Computed values

Within DFT (r2SCAN), Au$_{2}$Sr$_{2}$PAs in P$\bar{6}$m2 (-1.2% [11$\bar{2}$0] uniaxial strain) is found to have a length of lattice vector a of 4.421 Å, a length of lattice vector c of 8.540 Å, a density ρ of 7.821 g/cm³, a ⟨d$_{NN}$⟩ of 2.786 Å, a shortest Sr–X distance (X in the first shell) of 3.283 Å and a longest Sr–neighbour distance in the first coordination sphere of 3.366 Å.